alpha-aluminum oxide, hafnium atom occupying an aluminum lattice site paired with an yttrium atom occupying an aluminum lattice site, charge 0, spin 1/2, about C3 symmetry, nucleus: Y with 6 O at 2.09 to 2.28 Å, part of the defect, 2.82 Å from the atom with the most spin
functional: r2SCAN on HSE06 geometries
net spin on the atom (in its Voronoi cell): 0.169 electrons

gas-phase abstraction Ru(CH3)Cp(CO)2 + O → Ru(CH2)Cp(CO)2 + OH
functional: ωB97M-V//ωB97X-D3(BJ)
Eckart tunneling factor at the highest transition state (100 °C): 1
Eckart tunneling factor at the highest transition state (200 °C): 1
Eckart tunneling factor at the highest transition state (300 °C): 1
Eckart tunneling factor at the highest transition state (400 °C): 1

amorphous GaZnO_x (Ga/Zn = 1/5), Zn atom (with a share of the trapped electrons; neighbours O at 1.96, 1.98 and 2.23 Å; nearest metal Zn at 2.42 Å; 2.22 Å from the defect) at interstitial H (charge -1; as a hydroxyl; nearest metals Zn at 2.2 Å, Zn at 2.3 Å, Zn at 2.3 Å, Zn at 2.4 Å and Zn at 2.5 Å)
functional: HSE06 on r2SCAN geometries
remark: such values missed their lab check; a learned potential made the glass; it may ionize in a larger cell; metals trap two of the electrons, and in HSE06 such forms are almost never as stable as charge +1
quadrupole coupling C_Q of ⁶⁷Zn: 26.9 MHz
field-gradient asymmetry η: 0.82

β-silicon nitride, oxygen atom occupying a nitrogen lattice site paired with oxygen in an interstitial position, on N bonded to 3 Si at 1.74 Å on average, magnetization 1 μB per cell at charge -2 and 0 μB per cell at charge -3
functional: HISS
remark: one charge is never the lowest (negative U); such values missed their lab check
relaxation energy (charge -2, from the geometry of charge -3): 2.06 eV
relaxation energy (charge -3, from the geometry of charge -2): 1.97 eV

ferroelectric orthorhombic hafnia, titanium atom occupying a hafnium lattice site paired with hydrogen in an interstitial position, charge +2, spin 1/2, about C1 symmetry, nucleus: Ti with 7 O at 1.89 to 2.43 Å and 1 H at 2.33 Å, part of the defect, 2.07 Å from the atom with the most spin
functional: r2SCAN on HSE06 geometries
remark: the electron may be partly the host's own
net spin on the atom (in its Voronoi cell): -0.038 electrons

amorphous In-Ga-Zn oxide (In:Ga:Zn = 1:2:1), Zn atom (bonded to 4 O; 3.68 Å from the defect) at an O vacancy (charge 0; the missing O was bonded to 2 Ga and 1 Zn; nearest metals Zn at 1.6 Å, Ga at 1.7 Å, Ga at 2.3 Å, Ga at 2.8 Å and Zn at 3.7 Å)
functional: HSE06 on r2SCAN geometries
remark: such values missed their lab check; a learned potential made the glass
quadrupole coupling C_Q of ⁶⁷Zn: -28.8 MHz

bixbyite indium(III) oxide, indium vacancy paired with an oxygen vacancy, on In bonded to 6 O at 2.19 Å on average, magnetization 1 μB per cell at charge 0 and 0 μB per cell at charge -1
functional: hybrid DFT (HSE06)
remark: one charge is never the lowest (negative U); the host also self-traps holes; such barriers missed their lab check, and real ones can be far lower
Marcus capture barrier (hole capture at charge -1): 0.02 eV

Al(CH$_3$)$_3$* dissociation to Al(CH$_3$)$_2$* + CH$_3$* on Rh(211) with 1.7 acac/nm² preadsorbed, 1.78 nm² cell, acac: acetylacetonate
functional: harmonic transition-state theory on optB88-vdW//rev-vdW-DF2
remark: the same calculation in rev-vdW-DF2 missed its lab check on clean surfaces' barriers; an adsorbed state may be short-lived; it may split as it lands; only an estimate, as no saddle converged; may be too fast, as any rise to the separated fragments isn't counted
log10 of the forward rate constant in s⁻¹ (200 °C): 10.1
log10 of the forward rate constant in s⁻¹ (300 °C): 10.6
log10 of the forward rate constant in s⁻¹ (400 °C): 11.0

amorphous InZnO_x (In/Zn = 5/1), O atom (bonded to 3 In and 1 Zn; 3.15 Å from the defect) at an O vacancy holding two H (charge 0; as two H on metals; the missing O was bonded to 3 In; nearest metals In at 2.0 Å, In at 2.3 Å, In at 2.5 Å, Zn at 2.9 Å and In at 3.4 Å)
functional: LAK on r2SCAN geometries
remark: such values missed their lab check; a learned potential made the glass; the sign means little, as η is near 1
quadrupole coupling C_Q of ¹⁷O: -2.78 MHz

diamond cubic silicon, sulfur on a lattice site paired with a single vacancy, energetically preferred configuration in each charge state
functional: hybrid DFT (HSE06)
remark: the spin is unsure
transition level above the valence band top at a hydrostatic volume change of -1.5% (+1/0): 0.499 eV
transition level above the valence band top at a hydrostatic volume change of +1.5% (+1/0): 0.640 eV
transition level above the valence band top at +2% biaxial strain in the (001) plane in the most favourable orientation (+1/0): 0.450 eV
transition level above the valence band top at +1% strain under uniaxial stress along [110] in the most favourable orientation (+1/0): 0.551 eV

monoclinic zirconium dioxide, manganese atom occupying a zirconium lattice site, charge +2, spin 1/2, about C1 symmetry, nucleus: O with 3 Zr at 2.16 to 2.23 Å, 2.96 Å from the atom with the most spin
functional: r2SCAN on HSE06 geometries
remark: the ground state is unsure; may be spin-contaminated
quadrupole coupling eQVzz/h of ¹⁷O: -11.2 MHz
net spin on the atom (in its Voronoi cell): -0.702 electrons

reaction Ni(tmeda)Cl2* → NiCl2* + tmeda* on Ni/Si-terminated NiSi(010) (axes b < a < c), tmeda: tetramethylethylenediamine
functional: r2SCAN+rVV10//rev-vdW-DF2
remark: this method puts whole depositions too far uphill; may be bound too weakly, as this method favours another spin
reaction energy (each species adsorbed separately): -0.53 eV

clean strained Ge(001)-(2×1), ε$_∥$ = −1.5%, reaction SiH3CH3(g) → SiH2CH3* + H* (dissociative adsorption) at the two atoms of one dimer (bare Ge and bare Ge), lateral cell area of 2.48 nm²
functional: r2SCAN+rVV10
remark: not checked against measurements
adsorption energy before reaction (negative if bound): -0.52 eV
reaction energy (from the separated reactants to the product): -1.59 eV

gaseous Cr(CO)4(SMe2), name: tetracarbonyl(dimethyl sulfide)chromium
functional: binary-encounter-Bethe (BEB) theory on Hartree-Fock orbitals with an ωB97M-V threshold
remark: not checked against measurements; its ionization threshold is unsure
peak total electron-impact ionization cross section: 23.3 Å²
electron energy at the peak of the ionization cross section: 88 eV

clean Al(111), surface Al atom (bonded to 9 Al, and to F of the adsorbate; 0.3 Å above the adsorbate-free surface's top heavy atom; one of 3 alike) beside intact adsorbed MoF6, θ = 0.91 nm⁻²
functional: PBEsol ΔSCF on r2SCAN+rVV10 geometries
remark: its lab check passed, but had no case like this; at best metastable, as a reacted form is lower
core-level Al 2p3/2 binding energy (from the Fermi level, calibrated to one measured line): 73.16 eV
core-level Al 2p3/2 binding-energy shift (relative to the substrate's own line): 0.52 eV

aqueous oxidation of the Ge-Ge bond of Ge(OGeH3)(GeH3)2-GeH3 (a cluster model of germanium under its native oxide) by H2O2, etchant conc. 1 M, single-step oxidation, 3 added explicit H₂O
functional: r2SCAN-D4/SMD//B3LYP-D4
remark: this method missed its lab check
Gibbs energy of the reactant complex relative to the separated reactants (25 °C): 14.6 kJ/mol
Gibbs energy of the transition state relative to the separated reactants (2 Ge-O bonds form, Ge-Ge breaks and O-O breaks, 25 °C): 109.5 kJ/mol
Gibbs energy of the product complex relative to the separated reactants (25 °C): -345.9 kJ/mol

amorphous SiO$_2$ bearing 4.1 fluorine atoms per square nanometer, C atom (bonded to 3 H and N; C-N 1.49 Å) of intact adsorbed Hf(NEtMe)4, θ = 0.69 nm⁻²
functional: HSE06 ΔSCF on r2SCAN+rVV10 geometries
remark: not checked against measurements; one small patch, and a learned potential made the glass; the surface is metastable, as it has a lower form
core-level C 1s binding-energy shift (relative to C bonded to 3 H and N in gaseous Hf(NEtMe)4, a mean over 4 such atoms): 0.78 eV

IGZO (P2/m, no. 10), cobalt atom occupying a gallium lattice site, Ga and Zn ordered in rows, charge -1, spin 3/2, about Cs symmetry, nucleus: Co with 5 O at 2.00 to 2.26 Å, part of the defect and with the most spin
functional: DD-PBE0 on HSE06 geometries
remark: transition-metal guests' couplings missed their lab check; the orbital term is left out, and may be large
isotropic ⁵⁹Co hyperfine coupling a: -158 MHz
axial ⁵⁹Co hyperfine coupling b (A∥ = a + 2b): -12.3 MHz

outward migration of atomic hydrogen at the silicon-terminated (011) surface of PtSi, b shortest, c longest (b < a < c), H layer of 10.1 nm⁻², 8 per cell, least tightly bound atom from its most stable site at depth ≤ 2.37 Å to its most stable site on the surface, with the others still on the surface
functional: RPBE on rescaled rev-vdW-DF2 geometries
remark: not checked against measurements
overall barrier (without zero-point energy): 0.27 eV

CO adsorbed on GaAs(100)-(2×2), ending in As-S pairs, coverage 0.78 per nm², intact
functional: r2SCAN+rVV10
remark: a bond of the surface opens
shortest bond from adsorbate C to surface As: 1.86 Å
largest change in C-O bond length on adsorption: 0.020 Å

gas-phase oxidative addition MoHCp(CO)2 + CH4 → MoH2(CH3)Cp(CO)2
functional: ωB97M-V//ωB97X-D3(BJ)
remark: this method missed its lab check on transition metals' reaction enthalpies; the path may end in a higher isomer of the product
reaction enthalpy at 298 K: -5.5 kJ/mol
Gibbs energy of reaction at 100 °C and 1 bar: 50.5 kJ/mol
Gibbs energy of reaction at 200 °C and 1 bar: 65.3 kJ/mol
Gibbs energy of reaction at 300 °C and 1 bar: 79.9 kJ/mol
Gibbs energy of reaction at 400 °C and 1 bar: 94.1 kJ/mol

the reaction Ti(CH3)2Cp2* + H* → Ti(CH3)2(Cp)* + CpH* on Si-terminated TiSi(210) (axes b < c < a)
functional: RPBE//rev-vdW-DF2
remark: this method puts whole depositions too far uphill
reaction energy (each species adsorbed separately): 0.32 eV

grain-boundary diffusion of Si along the (11$\bar{2}$4)[1$\bar{1}$00] symmetric tilt boundary of hcp Ru
functional: DFT (r2SCAN)
remark: this method missed its lab check
segregation energy from its most stable site in bulk Ru (negative if bound): -1.17 eV

N out-diffusion at the Si-terminated C54-TiSi$_2$(111) surface, axes a < b < c, 1.5 N atoms/nm², from its most stable site 2.15 to 4.3 Å deep to that up to 2.15 Å deep
functional: BEEF-vdW on rescaled rev-vdW-DF2 geometries
remark: not checked against measurements; the clean surface is partly reconstructed; not the effective barrier, as the route passes a lower minimum that would trap the atom
energy of the saddle point relative to the starting site (without zero-point energy): 0.51 eV

elementary step NiCl$_2$(ads) + H(ads) → NiCl(ads) + HCl(ads) on the Al-terminated (10$\bar{1}$1) surface of Ni$_2$Al$_3$
functional: rev-vdW-DF2
remark: this method missed its lab check; the saddle is only one stage's, and another may be higher; DFT didn't follow the whole path
activation barrier from the separately adsorbed reactants: 2.09 eV

triniobium aluminide (Pm$\bar{3}$n, no. 223), self-supporting film (orientation (100), thickness 0.98 nm), 7 atomic layers thick, with two Al/Nb-terminated surfaces
functional: RPBE on rescaled r2SCAN geometries
remark: this method missed its lab check on elements' work functions
work function: 4.09 eV

O-covered Ir(111) (0.25 ML, fcc sites, 2×2), C atom (bonded to H, 2 C and Ir; one of 7 alike) of intact adsorbed (1,5-cyclooctadiene)(ethylcyclopentadienyl)iridium, θ = 0.98 nm⁻²
functional: r2SCAN ΔSCF on r2SCAN+rVV10 geometries
remark: not checked against measurements
initial-state part of the C 1s shift (relative to C bonded to H, 2 C and Ir in gaseous Ir(EtCp)(cod), a mean over 7 such atoms, after adding the adsorbate-free surface's work function): 1.97 eV

monoclinic (P21/c) ZrO2 with Eu on 6.25% of the cation sites and compensating vacancies on 1.56% of the O sites, stress-free, one quasi-random Zr30Eu2O63 cell
functional: DFT (LDA)
remark: not checked against measurements
mean optical permittivity: 5.20

uncovered (110) surface of GeO$_2$ with the rutile structure, ordered monolayer of the alcohol C8H18O (R-OH → RO* + H*, R = octyl, H* on a surface anion), 3.74 molecules per square nanometre, with 2 in the computational cell
functional: rev-vdW-DF2
remark: this kind of calculation missed its lab check; sensitive to the slab's thickness; protons moved, so the layer isn't quite the equation's product
monolayer thickness (from the uncoated surface's top atom to the molecules', not counting H): 7.9 Å

amorphous In-Ga oxide (In:Ga = 3:1), In atom (with a share of the trapped electrons; neighbours O at 2.13, 2.16, 2.22 and 2.23 Å; nearest metal Ga at 2.68 Å; 1.6 Å from the defect) at an O vacancy (charge 0; the missing O was bonded to 2 In and 1 Ga; nearest metals In at 1.6 Å, Ga at 1.6 Å, In at 2.3 Å, In at 3.2 Å and Ga at 3.5 Å)
functional: DFT (r2SCAN)
remark: such values missed their lab check, which had only other elements; a learned potential made the glass
quadrupole coupling C_Q of ¹¹⁵In: -151 MHz
field-gradient asymmetry η: 0.68

a Ge vacancy near the interface of GeO2 on Ge(001), 3.5 Å into the Ge from interface 1, at a site bonded to 4 Ge
functional: DFT (r2SCAN)
remark: one site in one model; one charge is only metastable; not converged with the cell's size; the same calculation in HSE06 missed its lab check
transition level above valence band of Ge (-2/-3): 0.57 eV

amorphous InGaZnO_x (In/Ga/Zn molar ratio 1/1/4), Zn atom (bonded to 4 O; 3.32 Å from the defect) at interstitial H (charge -1; as H on metal; nearest metals Zn at 1.9 Å, In at 1.9 Å, Zn at 2.2 Å, Zn at 2.5 Å and Zn at 3.2 Å)
functional: DFT (r2SCAN)
remark: such values missed their lab check; a learned potential made the glass; usually not the lowest form at this charge; includes a lasting rearrangement of the glass
quadrupole coupling C_Q of ⁶⁷Zn: 13.4 MHz
field-gradient asymmetry η: 0.64